Simulation summary

- RuAl2 (Fddd), -1.5% uniaxial strain along [010]: GW (G₀W₀@HSE06) calculated direct gap Eg,dir 1.722 eV
- Sr₂AlNbO₆ (I4/m): DSH+SOC calculated direct gap Eg,dir 5.792 eV
- CuAl₂AsSe₂ (I4̄m2): WC calculated direct gap Eg,dir 0.640 eV
- CsBrF2 (Pnnm), at 4 GPa: DD-r2SCANH calculated direct gap Eg,dir 7.316 eV
- Lu₂BiAsO₈ (C2), +2.4% (001) biaxial strain: TASK (remark: doubtful: the cells may differ in a second way, such as a distortion that only some of them made, so their differences needn't come from the stated change) calculated direct gap Eg,dir 2.337 eV
- KIBr₂ (P6₃/mmc): PBEsol calculated direct gap Eg,dir 1.813 eV
- CaTlSbBr₂Cl₄ (C2), +3% uniaxial deformation along [001]: PBEsol calculated direct gap Eg,dir 3.053 eV
- In₂Ga₂PAs₃ (P3m1), under uniaxial strain of +3.6% in the [0001] direction, other dimensions fixed: HSE06 calculated direct gap Eg,dir 0.247 eV
- Mg₂HfO₄ (C2/m), -2.25% (100) biaxial strain, out-of-plane dimension fixed: r2SCAN50 calculated direct gap Eg,dir 8.977 eV
- SrMg₂Bi₂ (I4/mmm): QSGW calculated direct gap Eg,dir 0.672 eV
- ScIn₂AlN₄ (Cmmm), under 6 GPa pressure: RS-DDH calculated direct gap Eg,dir 2.219 eV
- MgCdZn₂Se₄ (Pmm2): DD-PBE0 calculated direct gap Eg,dir 2.411 eV